DFT results

According to a learned potential, harmonic, on a structure that the potential relaxed and DFT didn't, MgBH5 (space group I212121) has a MLIP-predicted lowest ω_opt(Γ) (< 0 if imaginary) of -32 cm⁻¹, an ω_max(Γ) (MLIP, no LO-TO splitting) of 2455 cm⁻¹, a lowest cell-doubling zone-boundary phonon frequency (MLIP, imaginary modes shown as negative) of -60 cm⁻¹, a largest imaginary phonon frequency from a machine-learning potential (given as negative, 0 if none) of -60 cm⁻¹ and a phonon ω_max (MLIP) of 2457 cm⁻¹. At the PET-MAD, harmonic (on a structure that the potential relaxed and DFT didn't) level, Hf9Ge5Te7 (space group P3m1) shows a MLIP-predicted lowest ω_opt(Γ) (< 0 if imaginary) of 7 cm⁻¹, an ω_max(Γ) (MLIP, no LO-TO splitting) of 234 cm⁻¹, a lowest cell-doubling zone-boundary phonon frequency (MLIP, imaginary modes shown as negative) of 4 cm⁻¹, a largest imaginary phonon frequency from a machine-learning potential (given as negative, 0 if none) of 0 cm⁻¹, a phonon ω_max (MLIP) of 239 cm⁻¹ and an average vibrational frequency calculated with a machine-learned force field of 129 cm⁻¹. According to PET-MAD, harmonic (on a structure that the potential relaxed and DFT didn't), BaMg5Sb4 (space group I-4m2) (element: Ba) has a MLIP-predicted lowest ω_opt(Γ) (< 0 if imaginary) of 31 cm⁻¹, an ω_max(Γ) (MLIP, no LO-TO splitting) of 285 cm⁻¹, a lowest cell-doubling zone-boundary phonon frequency (MLIP, imaginary modes shown as negative) of 16 cm⁻¹, a largest imaginary phonon frequency from a machine-learning potential (given as negative, 0 if none) of 0 cm⁻¹, a phonon ω_max (MLIP) of 312 cm⁻¹ and an average vibrational frequency calculated with a machine-learned force field of 154 cm⁻¹. At the a learned potential, harmonic, on a structure that the potential relaxed and DFT didn't level, Ba2CoO3Br (space group P4/nmm) shows a MLIP-predicted lowest ω_opt(Γ) (< 0 if imaginary) of 38 cm⁻¹, an ω_max(Γ) (MLIP, no LO-TO splitting) of 650 cm⁻¹, a lowest cell-doubling zone-boundary phonon frequency (MLIP, imaginary modes shown as negative) of 23 cm⁻¹, a largest imaginary phonon frequency from a machine-learning potential (given as negative, 0 if none) of 0 cm⁻¹, a phonon ω_max (MLIP) of 650 cm⁻¹ and an average vibrational frequency calculated with a machine-learned force field of 225 cm⁻¹. At the PET-MAD, harmonic, on a structure that the potential relaxed and DFT didn't level, Cs2AgTaS4 (space group Fddd) shows a MLIP-predicted lowest ω_opt(Γ) (< 0 if imaginary) of -4 cm⁻¹, an ω_max(Γ) (MLIP, no LO-TO splitting) of 421 cm⁻¹, a lowest cell-doubling zone-boundary phonon frequency (MLIP, imaginary modes shown as negative) of 8 cm⁻¹ and a phonon ω_max (MLIP) of 421 cm⁻¹. According to a learned potential, harmonic, on a structure that the potential relaxed and DFT didn't, Mg3Ni5Ga2H3 (space group P4/mmm) (element: H) has a MLIP-predicted lowest ω_opt(Γ) (< 0 if imaginary) of 70 cm⁻¹, an ω_max(Γ) (MLIP, no LO-TO splitting) of 1574 cm⁻¹, a lowest cell-doubling zone-boundary phonon frequency (MLIP, imaginary modes shown as negative) of 38 cm⁻¹, a largest imaginary phonon frequency from a machine-learning potential (given as negative, 0 if none) of 0 cm⁻¹, a phonon ω_max (MLIP) of 1597 cm⁻¹ and an average vibrational frequency calculated with a machine-learned force field of 376 cm⁻¹. At the PET-OMat, harmonic (on a structure that the potential relaxed and DFT didn't) level, MnNiAs (space group Pnma) (element: Ni) shows a MLIP-predicted lowest ω_opt(Γ) (< 0 if imaginary) of 84 cm⁻¹, an ω_max(Γ) (MLIP, no LO-TO splitting) of 295 cm⁻¹, a lowest cell-doubling zone-boundary phonon frequency (MLIP, imaginary modes shown as negative) of 51 cm⁻¹, a largest imaginary phonon frequency from a machine-learning potential (given as negative, 0 if none) of 0 cm⁻¹, a phonon ω_max (MLIP) of 296 cm⁻¹ and an average vibrational frequency calculated with a machine-learned force field of 177 cm⁻¹. At the PET-MAD, harmonic (on a structure that the potential relaxed and DFT didn't) level, disilver sulfide (space group P4/nmm) shows a MLIP-predicted lowest ω_opt(Γ) (< 0 if imaginary) of 18 cm⁻¹, an ω_max(Γ) (MLIP, no LO-TO splitting) of 293 cm⁻¹, a lowest cell-doubling zone-boundary phonon frequency (MLIP, imaginary modes shown as negative) of 18 cm⁻¹, a largest imaginary phonon frequency from a machine-learning potential (given as negative, 0 if none) of 0 cm⁻¹, a phonon ω_max (MLIP) of 318 cm⁻¹ and an average vibrational frequency calculated with a machine-learned force field of 138 cm⁻¹. At the a learned potential, harmonic, on a structure that the potential relaxed and DFT didn't level, Sr2NdZn5 (space group Cmcm) shows a MLIP-predicted lowest ω_opt(Γ) (< 0 if imaginary) of 20 cm⁻¹, an ω_max(Γ) (MLIP, no LO-TO splitting) of 169 cm⁻¹, a lowest cell-doubling zone-boundary phonon frequency (MLIP, imaginary modes shown as negative) of 16 cm⁻¹, a largest imaginary phonon frequency from a machine-learning potential (given as negative, 0 if none) of 0 cm⁻¹, a phonon ω_max (MLIP) of 177 cm⁻¹ and an average vibrational frequency calculated with a machine-learned force field of 103 cm⁻¹. According to a learned potential, harmonic, on a structure that the potential relaxed and DFT didn't, RbNaCu2O4 (space group Cmmm) has a MLIP-predicted lowest ω_opt(Γ) (< 0 if imaginary) of 37 cm⁻¹, an ω_max(Γ) (MLIP, no LO-TO splitting) of 711 cm⁻¹, a lowest cell-doubling zone-boundary phonon frequency (MLIP, imaginary modes shown as negative) of 23 cm⁻¹, a largest imaginary phonon frequency from a machine-learning potential (given as negative, 0 if none) of 0 cm⁻¹, a phonon ω_max (MLIP) of 743 cm⁻¹ and an average vibrational frequency calculated with a machine-learned force field of 328 cm⁻¹. According to a learned potential, harmonic, on a structure that the potential relaxed and DFT didn't, Lu2MgSe4 (space group Imma) (element: Mg) has a MLIP-predicted lowest ω_opt(Γ) (< 0 if imaginary) of 48 cm⁻¹, an ω_max(Γ) (MLIP, no LO-TO splitting) of 238 cm⁻¹, a lowest cell-doubling zone-boundary phonon frequency (MLIP, imaginary modes shown as negative) of 36 cm⁻¹, a largest imaginary phonon frequency from a machine-learning potential (given as negative, 0 if none) of 0 cm⁻¹, a phonon ω_max (MLIP) of 281 cm⁻¹ and an average vibrational frequency calculated with a machine-learned force field of 139 cm⁻¹. According to PET-OMat, harmonic (on a structure that the potential relaxed and DFT didn't), VF4 (space group Ima2) has a MLIP-predicted lowest ω_opt(Γ) (< 0 if imaginary) of -11 cm⁻¹, an ω_max(Γ) (MLIP, no LO-TO splitting) of 789 cm⁻¹, a lowest cell-doubling zone-boundary phonon frequency (MLIP, imaginary modes shown as negative) of -44 cm⁻¹, a largest imaginary phonon frequency from a machine-learning potential (given as negative, 0 if none) of -44 cm⁻¹ and a phonon ω_max (MLIP) of 816 cm⁻¹. According to PET-OMat, harmonic (on a structure that the potential relaxed and DFT didn't), Ni2Mn3O8 (space group C2/m) has a MLIP-predicted lowest ω_opt(Γ) (< 0 if imaginary) of 172 cm⁻¹, an ω_max(Γ) (MLIP, no LO-TO splitting) of 663 cm⁻¹, a lowest cell-doubling zone-boundary phonon frequency (MLIP, imaginary modes shown as negative) of 63 cm⁻¹, a largest imaginary phonon frequency from a machine-learning potential (given as negative, 0 if none) of 0 cm⁻¹, a phonon ω_max (MLIP) of 689 cm⁻¹ and an average vibrational frequency calculated with a machine-learned force field of 393 cm⁻¹. At the PET-MAD, harmonic (on a structure that the potential relaxed and DFT didn't) level, Tl3Sb4O12 (space group R-3) shows a MLIP-predicted lowest ω_opt(Γ) (< 0 if imaginary) of 36 cm⁻¹, an ω_max(Γ) (MLIP, no LO-TO splitting) of 641 cm⁻¹, a lowest cell-doubling zone-boundary phonon frequency (MLIP, imaginary modes shown as negative) of 12 cm⁻¹, a largest imaginary phonon frequency from a machine-learning potential (given as negative, 0 if none) of 0 cm⁻¹, a phonon ω_max (MLIP) of 650 cm⁻¹ and an average vibrational frequency calculated with a machine-learned force field of 335 cm⁻¹. According to PET-MAD, harmonic (on a structure that the potential relaxed and DFT didn't), Tl2Cu3O4 (space group I4/mmm) (element: Tl) has a MLIP-predicted lowest ω_opt(Γ) (< 0 if imaginary) of -34 cm⁻¹, an ω_max(Γ) (MLIP, no LO-TO splitting) of 590 cm⁻¹, a lowest cell-doubling zone-boundary phonon frequency (MLIP, imaginary modes shown as negative) of 8 cm⁻¹, a largest imaginary phonon frequency from a machine-learning potential (given as negative, 0 if none) of -34 cm⁻¹ and a phonon ω_max (MLIP) of 599 cm⁻¹. According to PET-MAD, harmonic, on a structure that the potential relaxed and DFT didn't, SrMgTiO4 (space group P4/nmm) has a MLIP-predicted lowest ω_opt(Γ) (< 0 if imaginary) of -142 cm⁻¹, an ω_max(Γ) (MLIP, no LO-TO splitting) of 694 cm⁻¹, a lowest cell-doubling zone-boundary phonon frequency (MLIP, imaginary modes shown as negative) of -137 cm⁻¹, a largest imaginary phonon frequency from a machine-learning potential (given as negative, 0 if none) of -142 cm⁻¹ and a phonon ω_max (MLIP) of 783 cm⁻¹. According to PET-MAD, harmonic (on a structure that the potential relaxed and DFT didn't), Na2CdSe2 (space group I-42d) (element: Na) has a MLIP-predicted lowest ω_opt(Γ) (< 0 if imaginary) of -46 cm⁻¹, an ω_max(Γ) (MLIP, no LO-TO splitting) of 201 cm⁻¹, a lowest cell-doubling zone-boundary phonon frequency (MLIP, imaginary modes shown as negative) of -54 cm⁻¹, a largest imaginary phonon frequency from a machine-learning potential (given as negative, 0 if none) of -54 cm⁻¹ and a phonon ω_max (MLIP) of 221 cm⁻¹. According to PET-OMat, harmonic, on a structure that the potential relaxed and DFT didn't, Ba3Ir2O9 (space group R-3m) has a MLIP-predicted lowest ω_opt(Γ) (< 0 if imaginary) of -37 cm⁻¹, an ω_max(Γ) (MLIP, no LO-TO splitting) of 711 cm⁻¹, a lowest cell-doubling zone-boundary phonon frequency (MLIP, imaginary modes shown as negative) of -9 cm⁻¹, a largest imaginary phonon frequency from a machine-learning potential (given as negative, 0 if none) of -37 cm⁻¹ and a phonon ω_max (MLIP) of 714 cm⁻¹. According to PET-OMat, harmonic, on a structure that the potential relaxed and DFT didn't, Mn5O8 (space group R-3m) has a MLIP-predicted lowest ω_opt(Γ) (< 0 if imaginary) of 169 cm⁻¹, an ω_max(Γ) (MLIP, no LO-TO splitting) of 603 cm⁻¹, a lowest cell-doubling zone-boundary phonon frequency (MLIP, imaginary modes shown as negative) of 68 cm⁻¹, a largest imaginary phonon frequency from a machine-learning potential (given as negative, 0 if none) of 0 cm⁻¹, a phonon ω_max (MLIP) of 637 cm⁻¹ and an average vibrational frequency calculated with a machine-learned force field of 368 cm⁻¹. According to a learned potential, harmonic, on a structure that the potential relaxed and DFT didn't, Na4CoO4 (space group P-421c) has a MLIP-predicted lowest ω_opt(Γ) (< 0 if imaginary) of 88 cm⁻¹, an ω_max(Γ) (MLIP, no LO-TO splitting) of 659 cm⁻¹, a lowest cell-doubling zone-boundary phonon frequency (MLIP, imaginary modes shown as negative) of 19 cm⁻¹, a largest imaginary phonon frequency from a machine-learning potential (given as negative, 0 if none) of 0 cm⁻¹, a phonon ω_max (MLIP) of 661 cm⁻¹ and an average vibrational frequency calculated with a machine-learned force field of 288 cm⁻¹. At the a learned potential, harmonic, on a structure that the potential relaxed and DFT didn't level, diantimony trisulfide (space group Cm) shows a MLIP-predicted lowest ω_opt(Γ) (< 0 if imaginary) of 7 cm⁻¹, an ω_max(Γ) (MLIP, no LO-TO splitting) of 363 cm⁻¹, a lowest cell-doubling zone-boundary phonon frequency (MLIP, imaginary modes shown as negative) of -11 cm⁻¹, a largest imaginary phonon frequency from a machine-learning potential (given as negative, 0 if none) of -11 cm⁻¹ and a phonon ω_max (MLIP) of 366 cm⁻¹. According to a learned potential, harmonic, on a structure that the potential relaxed and DFT didn't, CsKLi2Cl4 (space group I-4) has a MLIP-predicted lowest ω_opt(Γ) (< 0 if imaginary) of 46 cm⁻¹, an ω_max(Γ) (MLIP, no LO-TO splitting) of 373 cm⁻¹, a lowest cell-doubling zone-boundary phonon frequency (MLIP, imaginary modes shown as negative) of -34 cm⁻¹, a largest imaginary phonon frequency from a machine-learning potential (given as negative, 0 if none) of -34 cm⁻¹ and a phonon ω_max (MLIP) of 412 cm⁻¹. At the PET-MAD, harmonic (on a structure that the potential relaxed and DFT didn't) level, CsAg3Te2 (space group P-3m1) shows a MLIP-predicted lowest ω_opt(Γ) (< 0 if imaginary) of 20 cm⁻¹, an ω_max(Γ) (MLIP, no LO-TO splitting) of 113 cm⁻¹, a lowest cell-doubling zone-boundary phonon frequency (MLIP, imaginary modes shown as negative) of -30 cm⁻¹, a largest imaginary phonon frequency from a machine-learning potential (given as negative, 0 if none) of -30 cm⁻¹ and a phonon ω_max (MLIP) of 131 cm⁻¹. At the a learned potential, harmonic, on a structure that the potential relaxed and DFT didn't level, Ca2Ni3F12 (space group R-3) shows a MLIP-predicted lowest ω_opt(Γ) (< 0 if imaginary) of 88 cm⁻¹, an ω_max(Γ) (MLIP, no LO-TO splitting) of 700 cm⁻¹, a lowest cell-doubling zone-boundary phonon frequency (MLIP, imaginary modes shown as negative) of 45 cm⁻¹, a phonon ω_max (MLIP) of 718 cm⁻¹, an average vibrational frequency calculated with a machine-learned force field of 305 cm⁻¹ and an ω_upper/ω_lower of the lowest phonon gap (MLIP, 1 if none) of 1.08.